We ran RPBE//r²SCAN+rVV10 on the reaction SiH2CH3* → SiH(CH3)* + H* (decomposition of an adsorbed fragment; the group's H moves to a surface Ge atom that is bonded to its site, and its Si atom bonds to a surface Ge atom that is bonded to its site) at neighbouring atoms of two dimers in one row (Ge-SiH2CH3 and Ge-H) on otherwise adsorbate-free Ge(001)-(2×1) (2.56 nm² surface cell) (remark: r2SCAN+rVV10 missed its lab check on barriers; a state with two lone dangling bonds may have a lower, spin-polarized form; the reference surface relaxed to a lower form) and found that its activation barrier is 0.67 eV and its reverse barrier is 0.16 eV.
When the ligand transfer O* + TiF4 → O-TiF3* + F*, which hands F to a top Zr atom (originally bonded to 6 O) on clean monoclinic ZrO2(-111) surface (1.33 nm² surface cell) is calculated with HSE06-D3(BJ)//r²SCAN+rVV10 (remark: not checked against measurements), the activation barrier (from the adsorbed state) is 0.36 eV, the transition-state energy (relative to the separated reactants) is -2.58 eV, the reverse barrier is 0.24 eV and the overall barrier (largest rise from any state to a later one) is 0.36 eV.
We ran ωB97M-V//r²SCAN+rVV10 on the reaction Al(CH3)2* → AlCH3* + CH3* (decomposition of an adsorbed fragment; the group's CH3 moves to a surface Ga atom that is bonded to its site, and its Al atom bonds to a surface As atom that is two bonds from its site) at two bonded surface atoms (Ga-CH3 and As-Al(CH3)2) on otherwise clean GaAs(110) surface (1.35 nm² surface cell) (remark: r2SCAN+rVV10 missed its lab check on barriers; the surface rearranged as it relaxed) and found that its activation barrier (from the start of the path) is 0.53 eV and its reverse barrier is 0.12 eV.
We ran rev-vdW-DF2//r²SCAN+rVV10 on the reaction Sn (second layer) + Si (top layer) → Sn (top layer) + Si (second layer) (direct exchange between the top two layers; the two bonded atoms swap places directly, with no adatom or vacancy to help) on H-passivated Si(001)-(2×1) with +3.0% biaxial in-plane strain (2.51 nm² surface cell) (remark: not checked against measurements) and found that its activation barrier (largest rise from a minimum to a saddle) is 2.86 eV and its reverse barrier (largest rise from a minimum to a saddle) is 2.73 eV.
When the reaction Ge-Se + H2O → Ge-OH + H-Se of one molecule with one Ge-Se bond in non-crystalline GeSe (2-bond average, typical sites) is calculated with PBE0-D3(BJ) on r²SCAN+rVV10 geometries (remark: barely checked against measurements; a learned potential made the glass; probably about 0.2 eV too low, to judge by coupled cluster on molecules; many such bonds gave no path; at some sites it includes the molecule's move from another atom, where it may react more easily), the activation barrier (from the molecule's lowest state beside the bond) is 1.39 eV.
We ran rev-vdW-DF2//r²SCAN+rVV10 on the etch step (*NH)(*O)SiF2 + HF(g) → (*NH)SiF3 + *OH (HF breaking the Si-O back bond; once the site has reacted with 1 HF) on a-Si2N2O slab carrying 1.7 NH2, 3.4 OH and 3.4 NH per nm² of surface (Si site (starting bonds F 1.58, F 1.60, O 1.62, N 1.68 Å) whose 1.62 Å bond is broken, cell area 1.18 nm²) (remark: r2SCAN+rVV10 missed its lab check on barriers; a higher saddle may lie on the way; its edge-sharing tetrahedra may be unusually reactive; one patch of a glass that a learned potential made; one site of one small amorphous model; the surface is metastable, as it has a lower form) and found that its activation barrier (from the adsorbed state) is 1.83 eV, its transition-state energy (relative to the separated reactants) is 0.84 eV and its reverse barrier is 1.03 eV.
We ran r²SCAN+rVV10 on the reaction O-Si(OMe)3* + H2O → O-Si(OH)(OMe)2* + MeOH (co-reactant's ligand exchange; following O-H* + Si(OMe)4 → O-Si(OMe)3* + MeOH; the grafted Si is bonded to one O of the surface) on α-cristobalite SiO2(101) slab with 4.9 single Si–OH groups per square nanometer of surface (1.63 nm² supercell) (remark: this method missed its lab check on barriers; a higher saddle may lie on the way) and found that its activation barrier (from the adsorbed state) is 1.14 eV, its transition-state energy (relative to the separated reactants) is 0.38 eV and its reverse barrier (from the adsorbed products) is 0.90 eV.
We ran rev-vdW-DF2//r²SCAN+rVV10 on the reaction O-H* + TiCl4 → O-TiCl3* + HCl (first ligand exchange) on Si0.5Ge0.5(100) with Si–OH and Ge–H on each Si–Ge dimer, placed on alternate sides of the dimer row (1.22 nm² surface cell) (remark: r2SCAN+rVV10 missed its lab check on barriers; one random arrangement of the alloy) and found that its activation barrier (from the adsorbed state) is 0.50 eV, its transition-state energy (relative to the separated reactants) is -0.23 eV, its reverse barrier (from the adsorbed products) is 0.36 eV and its overall barrier (largest rise from any state to a later one, desorption included) is 0.50 eV.